r²SCAN gives an ordered alloy with As on 1 of 8 P sites in InP in F-43m (neutral In8P7As cell of symmetry F-43m, in tension along [111], other stresses relaxed) a minimum In–P distance at maximum stress among atoms that are neighbors in the unstrained crystal of 2.58 Å, a maximum In–P bond length at peak stress (bonds as defined in the unstrained crystal) of 2.97 Å, a minimum In–As distance at maximum stress among atoms that are neighbors in the unstrained crystal of 2.65 Å and a maximum In–As bond length at peak stress (bonds as defined in the unstrained crystal) of 2.95 Å.